Computed values

Sc5TaRu6 (Cmmm) | DFT-r2SCAN | absorptive part ε2 of the interband dielectric function averaged from 800 to 2500 nm 11
Cu₂Nb₃N (P4₁32, no. 213) | DFT-r2SCAN | CIE L* 79 | color coordinate a* 2 | b* coordinate in CIELAB colour space -1 | CIE 1976 a,b chroma 2